| formula | symmetry | case | method | result |
|---|---|---|---|---|
| monoclinic WMo<sub>3</sub>O<sub>12</sub> | Pm | +2.4% biaxial strain in the (001) plane, other dimensions held | rVV10 | lowest zone-centre optic mode frequency (negative when imaginary) 36.44 cm-1 |
| Na3As-type trisodium antimonide | - | +2.4% biaxial strain in the (11-20) plane, other dimensions held | DFT-PBEsol | lowest zone-centre optic mode frequency (negative when imaginary) 43.21 cm-1 |
| L12 PdAu<sub>3</sub> | - | - | DFT-PBE | lowest zone-centre optic mode frequency (negative when imaginary) 86.53 cm-1 |
| cubic CuMg | Pm-3m | +2.25% shear strain between [001] and [110] | AM05 | lowest zone-centre optic mode frequency (negative when imaginary) 234.9 cm-1 |
| hexagonal Ga<sub>2</sub>AlB<sub>3</sub>N<sub>6</sub> | P-6 | - | PET-OMAD-S+D3(BJ) (machine-learned potential) | lowest zone-centre optic mode frequency (negative when imaginary) -194.9 cm-1 |
| tetragonal YPaO<sub>4</sub> | I4<sub>1</sub>/amd | +4.5% biaxial strain in the (001) plane, other dimensions held | r²SCAN+D3(BJ) | lowest zone-centre optic mode frequency (negative when imaginary) 36.65 cm-1; average ε<sub>∞</sub> 5.061; directionally averaged long-wavelength refractive index 2.250; optical birefringence (extraordinary minus ordinary) 0.012 |
| tetragonal CdSn<sub>3</sub>O<sub>4</sub> | P4mm | - | rVV10 | lowest zone-centre optic mode frequency (negative when imaginary) 20.01 cm-1 |
| tetragonal LiSrGaP<sub>2</sub> | I-4m2 | - | WC | lowest zone-centre optic mode frequency (negative when imaginary) 82.29 cm-1 |
| orthorhombic BaCaH<sub>4</sub> | Pmn2<sub>1</sub> | - | SevenNet-l3i5 (machine-learned potential) | lowest zone-centre optic mode frequency (negative when imaginary) 49.14 cm-1 |
| Cu3Au-type TiPt<sub>3</sub> | - | +2.4% biaxial strain in the (001) plane, other dimensions held | MACE-MPA-0 (machine-learned potential) | lowest zone-centre optic mode frequency (negative when imaginary) 99.27 cm-1 |
| orthorhombic Ta<sub>3</sub>WHfC<sub>5</sub> | Imm2 | - | PET-MAD-S 1.6 (machine-learned potential) | lowest zone-centre optic mode frequency (negative when imaginary) -47.45 cm-1 |
| SnSiO4 | F-43m | on the lattice of TiSiO4 | DFT-PBEsol | lowest zone-centre optic mode frequency (negative when imaginary) -213.7 cm-1; average ε<sub>∞</sub> 2.151 |